Computed values

At the PBEsol level, a (010) slab of LaCeNiCu₂ (Cmcm) shows a surface energy of 0.97 J/m². According to r2SCAN+rVV10, a (001) slab of SrY₂Ga₂O₅S₂ (I4/mmm) has a surface energy of 0.55 J/m². According to r2SCAN, the (001) surface of BeRe3N6 (Cmc21) has a surface energy of 0.91 J/m². At the r2SCAN level, a (110) slab of W₃Ni₂CP (Fd-3m) (no spin) shows a surface energy of 2.77 J/m². At the r2SCAN level, the (01-15) surface of Ca2MgSe2F2 (R-3m) shows a surface energy of 0.39 J/m². According to r2SCAN, a (112) slab of Th₃Pd₂Ge₄ (C2/m) has a surface energy of 1.11 J/m². At the r2SCAN level, the (10-11) surface of Ba4Zn4Ge19 (R3c) (remark: may be polar) shows a surface energy of 0.73 J/m². At the r2SCAN+rVV10 level, a (130) slab of K₂ZnSe₂ (Ibam) shows a surface energy of 0.35 J/m². At the r2SCAN level, a (130) slab of GdRu₂Si (Cmcm) shows a surface energy of 1.82 J/m². According to r2SCAN, a (010) slab of AlGeVO₅ (Pnma) has a surface energy of 0.83 J/m². At the r2SCAN level, the (10-11) surface of TaNb2N3 (P-6m2) shows a surface energy of 2.98 J/m². According to r2SCAN, a (20-25) slab of Ba₂Pd₆Si (R-3m) has a surface energy of 0.97 J/m². At the PBEsol level, a (111) slab of MgNbAl₂ (P4/mmm) shows a surface energy of 1.19 J/m². At the r2SCAN+rVV10 level, a (2-10) slab of GdAgHg₆Cd₄Te₄Se₈ (P1) (remark: perhaps lowered by a distortion) shows a surface energy of 0.31 J/m². At the r2SCAN level, a (112) slab of TbCoSi₃ (I4mm) (no spin) shows a surface energy of 1.42 J/m². At the r2SCAN level, a (301) slab of La₂AcNi₆B₆C₃ (Immm) (no spin) shows a surface energy of 1.62 J/m². At the r2SCAN level, a (11-20) slab of LaScO₃ (P6₃/mmc) shows a surface energy of 0.95 J/m². At the r2SCAN level, a (0001) slab of SrAl₃ (P6₃/mmc) shows a surface energy of 0.67 J/m². At the r2SCAN level, a (10-2) slab of Li₄Sc₃Zr₇Ir₈Cu₃Sn₆Sb₄ (Pm) (remark: may be polar) shows a surface energy of 1.66 J/m². According to r2SCAN, the (110) surface of Ca4Al6O13 (I-43m) has a surface energy of 1.34 J/m². At the r2SCAN level, a (312) slab of Ba₃AgCdS₃F₃ (C222) shows a surface energy of 0.50 J/m². At the r2SCAN level, a (10-11) slab of Cu₂Ga (P-62m) (another cut) shows a surface energy of 1.07 J/m². According to r2SCAN, the (101) surface of GdHg16Be3PSe19 (P1) has a surface energy of 0.24 J/m². According to r2SCAN+rVV10, the (10-2) surface of K2ZrGe2O7 (C2/c) has a surface energy of 1.24 J/m². According to r2SCAN, a (102) slab of K₂Ca(HF₂)₄ (P4/nnc) has a surface energy of 0.26 J/m². At the r2SCAN level, the (12-30) surface of LiPb3SiSe4Br3 (P63) (remark: perhaps lowered by a distortion) shows a surface energy of 0.26 J/m². At the r2SCAN level, the (011) surface of Li8Ag31AuF40 (P1) (remark: may be polar) shows a surface energy of 0.52 J/m². At the r2SCAN level, the (100) surface of Co2Sn13 (P-1) (no spin) shows a surface energy of 0.48 J/m². According to r2SCAN, the (100) surface of BaSr3O4 (Pm-3m) has a surface energy of 0.49 J/m². At the r2SCAN level, a (001) slab of Nd₇ThRu₈O₂₄ (Pm) shows a surface energy of 1.65 J/m². At the r2SCAN level, a (010) slab of Mg₂InSbN₄ (Pmn2₁) shows a surface energy of 1.21 J/m². According to r2SCAN, a (0001) slab of Zn₄HfTe₆ (P-3m1) has a surface energy of 0.03 J/m².